Computed values

optB88-vdW run on CrRh5(10-10) surface (P-62m), 12.0 Å slab finished: density of states within about 0.2 eV of the Fermi energy = 1.475 states/eV per atom
r2SCAN+SOC run on Ta3WMo2 (Cmmm), (100) surface, 6.9 Å film (remark: doubtful) finished: density of states within about 0.2 eV of the Fermi energy = 1.044 states/eV per atom
HSE06 run on V3Ga2 (P4/mbm) finished: density of states within about 0.2 eV of the Fermi energy = 0.388 states/eV per atom
HSE06 run on TaMoSi2C4 (P3m1) finished: density of states within about 0.2 eV of the Fermi energy = 0.303 states/eV per atom
HISS run on Y2Pd2Ga(101) surface (P4/mbm), 11.5 Å slab finished: density of states within about 0.2 eV of the Fermi energy = 0.460 states/eV per atom
rev-vdW-DF2 run on Ta2Al(001) surface (I41/amd), 12.9 Å slab finished: density of states within about 0.2 eV of the Fermi energy = 0.641 states/eV per atom
PBEsol run on BaSrGe3(001) surface (Cmcm), 10.5 Å slab finished: density of states within about 0.2 eV of the Fermi energy = 0.445 states/eV per atom
HSE06 run on Y2CuTe, film with its surfaces parallel to the (010) planes, thickness: approx. 11 Å, indexing: ordered cell, substitution: Se for outermost Te finished: density of states within about 0.2 eV of the Fermi energy = 0.486 states/eV per atom
HSE06 run on BaRuIrGe2 (I-4m2), (100) surface, 12.8 Å film finished: density of states within about 0.2 eV of the Fermi energy = 0.274 states/eV per atom
PBEsol run on CuAl8, film with its surfaces parallel to the (100) planes, roughly 8 Å in thickness, a {110} face of the cubic parent, outermost aluminum substituted with gallium (remark: doubtful) finished: density of states within about 0.2 eV of the Fermi energy = 0.361 states/eV per atom
BEEF-vdW run on TiVFeCo(110) surface (F-43m), 6.1 Å slab finished: density of states within about 0.2 eV of the Fermi energy = 0.968 states/eV per atom, spin polarization P close to the Fermi level = 14.47 %, maximum site-projected spin moment = 0.997 μB
MVS run on Cu4GaTe5 (R3m) finished: density of states within about 0.2 eV of the Fermi energy = 0.558 states/eV per atom